First-principles data

Na2LiRhCl6 (R3) by r²SCAN shifted to the HSE06 gap -> direct absorption onset at α = 1 μm⁻¹ 3.72 eV, calculated onset energy in excess of the band gap E_g 0.03 eV, direct absorption onset at α = 10 μm⁻¹ 3.82 eV, direct absorption coefficient at 589 nm 0.00 per μm, ideal solar cell efficiency for a 0.5 μm thick absorber with direct absorption only 0.5 %